We ran SevenNet-l3i5 (machine-learned potential) on Nb2TiCrN4 [Imma] (remark: without LO-TO splitting) and found that its highest phonon wavenumber at q = 0 (without LO–TO splitting) is 554 cm^-1. We ran r2SCAN on alpha-tantalum hemicarbide and found that its C33 is 531.2 GPa, its C44 is 137.2 GPa, its ν_VRH is 0.267, its polycrystalline longitudinal sound velocity is 5.616 km/s, its polycrystalline shear wave velocity is 3.167 km/s and its Debye temperature (elastic) is 436.8 K. We ran PBEsol+SOC on CeP5 [P21/m] and found that its DOS near EF (about ±0.4 eV) is 1.299 states/eV per atom and its max. atomic spin moment ms is 0.034 μ_B. When carbon disulphide [P42/mnm] (ε_biax = +1.5% in the (001) plane) is calculated with vdW-DF, the V/N is 27 Å³/atom.